With HSE06 (relaxed in HSE06), we obtain for the molecular N₂ interstitial defect in amorphous InGaO (In/Ga = 1/5) (at a site beside a void where it rests at charge 0 as an N2 molecule, with N bonded to no metal, and N bonded to no metal, Fermi level at the conduction band minimum, against N2 gas) (remark: a learned potential made the glass; not checked against measurements; without dispersion; one site in one model) a formation energy at charge 0 of 1.57 eV.
Calculations on SiF₂I/t-MoSi₂(112) (Si-terminated) with rev-vdW-DF2 (remark: this method missed its lab check; some starts fell apart, so it may be short-lived) yield a formation energy relative to HF(g), SiH₄(g), HI(g) and H₂(g) of -4.18 eV.
Calculations on N on O's site in amorphous In-Ga-Zn oxide (In:Ga:Zn = 2:3:1) (at an O site originally bonded to Ga at 1.83 Å, Ga at 1.87 Å, In at 2.16 Å, Fermi level at the conduction band minimum, against ½N2 and ½O2) with HISS (remark: a learned potential made the glass; not checked against measurements, and a related check on crystals missed; one site in one model) yield a formation energy at charge +1 of 6.64 eV and a formation energy at charge -1 of 3.50 eV.
Calculations on OH adsorbed on O-precovered (20.5 nm⁻²) Al-terminated RuAl(100) (1.07 nm² cell) with r2SCAN+rVV10//rev-vdW-DF2 (remark: the same calculation in rev-vdW-DF2 missed its lab check on clean surfaces; the surface itself rearranges; the layer rearranges into a higher form than its reference, and a lower one may exist; an adsorbed state may be short-lived; the layer has a lower arrangement that the search missed; may include a further rebuilding of the surface) yield a reaction energy of formation from gaseous H₂O and gaseous H₂ of -3.08 eV and a shift in adsorption energy vs. the clean surface (positive if weaker) of -1.73 eV.
With HSE06, we obtain for interstitial O in amorphous In-Ga-Zn oxide (In:Ga:Zn = 3:2:1) (at a site where it rests at charge 0 as a peroxide ion, with O bonded to In at 2.11 Å, In at 2.34 Å, In at 2.56 Å, and O bonded to In at 2.17 Å, In at 2.26 Å, In at 2.31 Å, Fermi level at the conduction band minimum, against ½O2) (remark: a learned potential made the glass; not checked against measurements, and a related check on crystals missed; one site in one model; includes a lasting rearrangement of the glass) a formation energy at charge -2 of -0.83 eV.
Calculations on CCCC(CF₂)O on the Al-terminated (001) surface of θ-phase CuAl₂ with RPBE//rev-vdW-DF2 (remark: the same calculation in rev-vdW-DF2 missed its lab check) yield a formation energy relative to CH₄(g), H₂O(g), HF(g) and H₂(g) of 9.97 eV.
With r2SCAN, we obtain for near-interfacial V_O in an amorphous HfO₂/In₃GaZn₂O₈ bilayer, both layers amorphous (6.6 Å into the amorphous In3GaZn2O8 from interface 2, at a site bonded to 1 Ga + 1 In + 1 Zn, Fermi level at the VBM of amorphous In3GaZn2O8, against O2 molecules) (remark: one site in one model; the defect moves or rebonds away from this site; a nearby site is lower; a lower state of another sort isn't counted; not converged with the cell's size; a lower structure may be missing; not checked against measurements) a formation energy of the defect with charge q = +2 of 2.07 eV.
Calculations on an interstitial O2 molecule in amorphous In-Ga-Zn oxide (In:Ga:Zn = 2:1:3) (at a site beside a void where it rests at charge 0 as a triplet O2 molecule, with O bonded to no metal, and O bonded to no metal, Fermi level at the conduction band minimum, against O2 gas) with r2SCAN (remark: a learned potential made the glass; not checked against measurements, and a related check on crystals missed; without dispersion; one site in one model; in a larger cell the conduction band may take its electrons) yield a formation energy at charge -1 of 0.40 eV.